compound	space group	case	functional	remark	result
monoclinic zirconium dioxide	P2<sub>1</sub>/c	Y<sub>Zr</sub> center, charge 0, spin 1/2, about C1 symmetry, nucleus: Zr with 7 O at 2.06 to 2.19 Å, 2.19 Å from the atom with the most spin	PBEsol on HSE06 geometries	a lower, rearranged state exists; the isotropic part lacks core polarization	axial ⁹¹Zr hyperfine coupling b (A∥ = a + 2b) 0.25 MHz
the reaction Rh(CH2CHCHCH2)(Cp)* → Rh(cyclo[CCHCHCHCH])(CH2CHCHCH2)* + H* on Rh(100)	-	-	rev-vdW-DF2	this method puts whole depositions too far uphill; an adsorbate's ring lies on the surface, and has nearly left its metal	reaction energy (each species adsorbed separately) -0.65 eV
rhombohedral BTO	-	W<sub>Ba</sub> center	r2SCAN	the spin is unsure	unpaired electrons (charge +4) 0.0; unpaired electrons (charge +3) 1; unpaired electrons (charge +2) 0.0; local moment on the W atom (charge +3, in its PAW sphere) 0.81 μB
anatase TiO2	I41/amd	N on O's site next to N on O's site, charge +1, spin 1/2, about Cs symmetry, nucleus: N with 1 N at 1.31 Å and 3 Ti at 2.05 to 2.23 Å, part of the defect and with the most spin	PBEsol on HSE06 geometries	this charge is never the stable one	isotropic ¹⁴N hyperfine coupling a 3.76 MHz; axial ¹⁴N hyperfine coupling b (A∥ = a + 2b) 14.7 MHz; quadrupole coupling eQVzz/h of ¹⁴N -2.33 MHz; net spin on the atom (in its Voronoi cell) 0.304 electrons
As vacancy in the interfacial region of pseudomorphic Al<sub>0.25</sub>Ga<sub>0.75</sub>As on GaAs(001)	-	5.0 Å into the Al0.25Ga0.75As from interface 1, at a site bonded to 1 Al + 3 Ga	HSE06	one site in one model	net spin moment (charge state -2) 1 μB; shortest distance across the vacancy, Al-Ga (charge state -2) 2.69 Å; largest Hirshfeld spin of one atom, on Ga (charge state -2) 0.28 μB
boron arsenide (BAs)	F-43m	Ge_As substitutional defect at a 30° Shockley partial with B core, Burgers vector 1/6⟨112⟩, line along ⟨110⟩, glide plane (111), core structure: glide set, with its core atoms paired along the line, one defect per 13.5 Å of line	HSE06 on r2SCAN geometries	not checked against measurements; includes the potential of a charged line, which depends on the cell	transition level above the bulk valence band (0/-1, at the core) 0.27 eV
amorphous Ga2O3	-	Ga atom (bonded to 4 O at 1.82 to 1.87 Å) (the lower in coupling of 2 such), defect-free, quenched sample 8	HSE06 on r2SCAN geometries	such values missed their lab check; a learned potential made the glass	quadrupole coupling C_Q of ⁷¹Ga -16.6 MHz
an O vacancy near the interface of amorphous Al2O3 on β-Ga2O3(-201)	-	5.0 Å into the amorphous Al2O3 from interface 1, at a site bonded to 3 Al	r2SCAN	one site in one model; shallow levels aren't counted; a lower structure may be missing	stable charge across the gap of β-Ga2O3 2 e